Q: What does r2SCAN give for K2Na2Gd4Nb2O13 (C2/c, #15)?
A: The m*_DOS (electrons) is 14 m_0, the effective density of states for electrons at T = 300 K is 1.3e+21 per cm³, the spacing of the two lowest conduction bands in the spin channel of the CBM is 0.00 eV, the m_h* is 3.6 m_0, the density-of-states mass m_d* for holes is 4.7 m_0 and the hole effective density of states (Nv) at 300 K is 2.5e+20 per cm³.

Q: What does r2SCAN give for Sc4ZnGaAl2 (R-3m)?
A: The rigidity modulus is 45.8 GPa, the E-modulus is 116 GPa, the negative ratio of transverse to axial strain is 0.26, the density is 4.05 g cm⁻³, the bulk modulus under hydrostatic loading is 81.8 GPa and the universal anisotropy index A^U is 4.8.

Task: estimate the r²SCAN+U result for Sr4NiRuO8 (Cmmm, #65).
Answer: second-order elastic constant C11 223 GPa, second-order elastic constant C12 73.8 GPa, second-order elastic constant C13 85.2 GPa, second-order elastic constant C22 234 GPa, second-order elastic constant C23 71.2 GPa and second-order elastic constant C33 222 GPa

Q: What does HSE06 give for MnSn2O2Br2 (C2/m, #12)?
A: The largest magnitude of the magnetisation integrated over one Mn-centred atomic sphere is 4.16 Bohr magnetons.

Task: estimate the HSE06 result for ScAsSe (I4/mmm).
Answer: computed energy band gap 0.0 eV

Task: estimate the r2SCAN result for Hf2Nb2Ru (I4/mmm, #139).
Answer: enthalpy of formation -0.3 eV atom⁻¹

Q: What does r2SCAN give for TmRhIn (P-62m, #189)?
A: The second-order elastic constant C11 is 153 GPa, the second-order elastic constant C12 is 104 GPa, the second-order elastic constant C13 is 93.5 GPa, the second-order elastic constant C33 is 129 GPa and the second-order elastic constant C44 is 48.6 GPa.

Task: estimate the r2SCAN result for Mg2Au3Zn (P4/mmm).
Answer: minimum Au–Zn interatomic distance 2.74 Å and minimum Mg–Au interatomic distance 2.82 Å

Q: What does r2SCAN give for V5Ni4P4 (I4/m, #87)?
A: The minimum Ni–P interatomic distance is 2.16 Å and the minimum V–P interatomic distance is 2.40 Å.

Task: estimate the r2SCAN result for Cs4Mg3F10 (Cmce, #64).
Answer: hole eff. mass (a direction) 2.4 m_0

Q: What does r2SCAN give for Ca2Pt3In (R-3m, #166)?
A: The unscreened Drude plasma energy is 4.04 eV, the minimum unscreened ħω_p over polarizations is 3.81 eV, the lowest plasmon excitation energy is 11.01 eV, the −Re(ε)/Im(ε) at a wavelength of 633 nm is 0.59, the solar energy absorption of an opaque layer is 35 % and the VLT (10 nm film) is 31 %.

Task: estimate the r²SCAN+rVV10 result for La3RuBi (P6_3/mmc, #194).
Answer: mean atomic volume 30 Å^3/atom

Task: estimate the r2SCAN result for YCo2 (P6/mmm).
Answer: minimum Co–Co interatomic distance 2.24 Å and minimum Y–Co interatomic distance 3.02 Å

Q: What does r²SCAN+U give for gaudefroyite (Ca4Mn3O3(BO3)3(CO3))?
A: The volume magnetization μ_0M is 0.49 T.

Q: What does r2SCAN give for Cs4KPu3O12 (Immm)?
A: The net magnetic moment μ is 0.1 μB/atom.

Q: What does r2SCAN give for Ba3Tm2ReO9 (P-3m1)?
A: The mean atomic volume is 15 Å^3/atom.